According to r2SCAN+U+rVV10, TlCrBrCl₂ (space group P4/mmm) has a CIE L* of 32, an a* of -4, a CIELAB yellow-blue coordinate b* of -12 and a CIE 1976 a,b chroma of 12.
According to r²SCAN, Sr4Pt2Ag (space group R-3m) has a CIE L* of 77, an a* of -4, a CIELAB yellow-blue coordinate b* of 13 and a CIE 1976 a,b chroma of 13.
According to r²SCAN, Zr₆Co₂Rh (space group Immm) has a CIE L* of 80, an a* of 1, a CIELAB yellow-blue coordinate b* of 2 and a CIE 1976 a,b chroma of 2.
According to r²SCAN, BaPdPtZn (space group R3m) has a CIE L* of 72, an a* of 3, a CIELAB yellow-blue coordinate b* of 0.00 and a CIE 1976 a,b chroma of 3.
According to r²SCAN, Ba₂Mg₆Ga₃ (space group P6̄2m) has a CIE L* of 76, an a* of 7, a CIELAB yellow-blue coordinate b* of -6 and a CIE 1976 a,b chroma of 9.
According to r2SCAN+rVV10, Ta₂NiS₅ (space group Cmcm) has a CIE L* of 68, an a* of -4, a CIELAB yellow-blue coordinate b* of 2 and a CIE 1976 a,b chroma of 4.
At the r²SCAN level, TiNbMoCo (space group F4̄3m) shows a CIE L* of 84, an a* of -3, a CIELAB yellow-blue coordinate b* of 0.00 and a CIE 1976 a,b chroma of 3.
At the r²SCAN level, La₂PdPtZn (space group P2₁/m) shows a CIE L* of 73, an a* of 3, a CIELAB yellow-blue coordinate b* of 2 and a CIE 1976 a,b chroma of 4.
According to r²SCAN, TiFe₃Rh₄ (space group P4/mmm) has a CIE L* of 83, an a* of -2, a CIELAB yellow-blue coordinate b* of 0.00 and a CIE 1976 a,b chroma of 2.
According to r²SCAN, Ti₅Ir₆Cu (space group Immm) has a CIE L* of 79, an a* of 1, a CIELAB yellow-blue coordinate b* of -1 and a CIE 1976 a,b chroma of 1.
According to r²SCAN, HfPdPtZn (space group I4̄m2) has a CIE L* of 77, an a* of 1, a CIELAB yellow-blue coordinate b* of 0.00 and a CIE 1976 a,b chroma of 1.
At the r²SCAN level, LaPd₉Au₃ (space group C2/m) shows a CIE L* of 80, an a* of -1, a CIELAB yellow-blue coordinate b* of 3 and a CIE 1976 a,b chroma of 3.
At the r²SCAN level, MgAg₂Ga (space group Fm3̄m) shows a CIE L* of 82, an a* of -2, a CIELAB yellow-blue coordinate b* of -4 and a CIE 1976 a,b chroma of 5.
At the r²SCAN level, HfNb₂Be₉ (space group R3̄m) shows a CIE L* of 77, an a* of 2, a CIELAB yellow-blue coordinate b* of 2 and a CIE 1976 a,b chroma of 3.
According to r²SCAN, Y₂RuZn₄ (space group P4/nmm) has a CIE L* of 79, an a* of 4, a CIELAB yellow-blue coordinate b* of -1 and a CIE 1976 a,b chroma of 4.
According to r²SCAN, NiRh₂ (space group Immm) has a CIE L* of 90, an a* of 0.00, a CIELAB yellow-blue coordinate b* of 4 and a CIE 1976 a,b chroma of 4.
At the r²SCAN level, TaPd2Ag (space group P4/mmm) shows a CIE L* of 79, an a* of -1, a CIELAB yellow-blue coordinate b* of 10 and a CIE 1976 a,b chroma of 10.
According to r²SCAN, YScAg₂Ge₂ (space group P3m1) has a CIE L* of 79, an a* of 0.00, a CIELAB yellow-blue coordinate b* of 5 and a CIE 1976 a,b chroma of 5.
At the r²SCAN level, Ti₄FeCo₃ (space group P4/mmm) shows a CIE L* of 77, an a* of -1, a CIELAB yellow-blue coordinate b* of 0.00 and a CIE 1976 a,b chroma of 1.
At the r2SCAN+rVV10 level, CaSnP (space group P4/nmm) shows a CIE L* of 70, an a* of -3, a CIELAB yellow-blue coordinate b* of 5 and a CIE 1976 a,b chroma of 6.
At the r2SCAN+rVV10 level, Ca2Sc2Bi2S (space group I4/mmm) shows a CIE L* of 67, an a* of 1, a CIELAB yellow-blue coordinate b* of -5 and a CIE 1976 a,b chroma of 5.
At the r²SCAN level, Ca₂Cu₆As₅ (space group I4/mmm) shows a CIE L* of 74, an a* of -1, a CIELAB yellow-blue coordinate b* of 5 and a CIE 1976 a,b chroma of 5.
According to r²SCAN, Ba₂Pd₄SnGe₃ (space group P4̄m2) has a CIE L* of 84, an a* of -5, a CIELAB yellow-blue coordinate b* of 25 and a CIE 1976 a,b chroma of 25.
According to r²SCAN, Pd₂Cu₃Zn (space group C2/m) has a CIE L* of 82, an a* of 1, a CIELAB yellow-blue coordinate b* of 7 and a CIE 1976 a,b chroma of 7.
According to r²SCAN, CaAg3Al2 (space group P6/mmm) has a CIE L* of 81, an a* of -5, a CIELAB yellow-blue coordinate b* of 5 and a CIE 1976 a,b chroma of 7.
At the r²SCAN level, Ta5Nb4Pd2 (space group C2/m) shows a CIE L* of 83, an a* of 0.00, a CIELAB yellow-blue coordinate b* of 4 and a CIE 1976 a,b chroma of 4.
According to r²SCAN, Zr4Rh (space group Cc) has a CIE L* of 82, an a* of 0.00, a CIELAB yellow-blue coordinate b* of 5 and a CIE 1976 a,b chroma of 5.
According to r²SCAN, Sc₃Pd₂Ag (space group P4/mmm) has a CIE L* of 70, an a* of 9, a CIELAB yellow-blue coordinate b* of 24 and a CIE 1976 a,b chroma of 25.
According to r²SCAN, Hf₂NiAl₃ (space group P6₃/mmc) has a CIE L* of 77, an a* of -2, a CIELAB yellow-blue coordinate b* of 2 and a CIE 1976 a,b chroma of 3.
According to r²SCAN, Y2PtAu (space group Fm-3m) has a CIE L* of 65, an a* of 14, a CIELAB yellow-blue coordinate b* of 6 and a CIE 1976 a,b chroma of 15.
According to r²SCAN, LaAuPb (space group P6₃/mmc) has a CIE L* of 76, an a* of -1, a CIELAB yellow-blue coordinate b* of 7 and a CIE 1976 a,b chroma of 7.
According to r²SCAN, Sc₅IrGa₄ (space group P4/mmm) has a CIE L* of 80, an a* of 0.00, a CIELAB yellow-blue coordinate b* of 3 and a CIE 1976 a,b chroma of 3.